Crystal  Space group  Case  Functional  Result
In3Ga2AlP6  Cm  +2% uniaxial strain along [100]  GFN1-xTB (tight binding)  volume 24.2 Å³/atom
HfSiO4  F-43m  -1.2% uniaxial strain along [111]  GGA-PBEsol  theoretical minimum direct energy gap 4.908 eV
YScN2  P4/mmm  -  PET-MAD-S 1.6 (machine-learned potential)  formation energy from the elements -2.02 eV atom⁻¹
SnO  -  freestanding sheet  HSEsol  theoretical minimum direct energy gap 3.605 eV